DFT results

compound  case  method  remark  vertical level above valence band of β-Ga2O3 (charge +1 to 0) [eV]  relaxation energy after the vertical transition (charge +1 to 0) [eV]  vertical level above valence band of β-Ga2O3 (charge 0 to +1) [eV]  relaxation energy after the vertical transition (charge 0 to +1) [eV]  mass-weighted displacement ΔQ between the charge states (+1/0) [amu^½ Å]
near-interface O vacancy in a-SiO₂/β-Ga₂O₃(2̄01)  site 3.7 Å inside β-Ga₂O₃, measured from interface 1, coordinated by 3 Ga  HSE  one site in one model; a metastable level; not converged with the cell's size; this method missed its lab check; includes rebonding  3.88  1.61  0.80  1.47  7.1